Q: What does transition-state theory on rev-vdW-DF2//r²SCAN+rVV10 give for the reaction RuO4 → RuO4* (in which the surface's Si-N bond parts) at a full inhibitor layer of butanoic acid (bound by nPrCOOH + NH2* → C4H7O2* + NH3; 4.3 per nm²) on a-Si3N4 with 4.3 NH2/nm² and 4.3 NH/nm² (10 Pa gas pressure, 1.16 nm² cell) (remark: not checked against measurements; from a constrained structure, not a true saddle; its edge-sharing tetrahedra may be unusually reactive; its electronic state is in doubt; one patch of a glass that a learned potential made; the final products' energy is unknown; the slab has a lower form; with estimated vibrations)?
A: The lg(r_net / s⁻¹) per site, competing pathways excluded, T = 150 °C is -57.1, the lg(r_net / s⁻¹) per site, competing pathways excluded, T = 250 °C is -46.0 and the lg(r_net / s⁻¹) per site, competing pathways excluded, T = 350 °C is -38.4.

Task: estimate the ωB97X-D3(BJ) result for gaseous SiF3(SMe)⁻ (doublet, in loosely held pieces, anion of: trifluoro(methanethiolato)silane).
Answer: ZPVE 1.137 eV